Computed values

Cd(0001)/PbO(001) (litharge structure) was studied in r2SCAN+rVV10 with HSE06 band edges, where its n-type Schottky barrier height equals 0.77 eV.